Computed values

- La2TiRuO6 in P4/mmm: PBE heat of formation -2.67 eV atom⁻¹
- ordered Mo0.5W0.5S2 in P-6m2: PBE+D3(BJ) volume 17.3 Å³/atom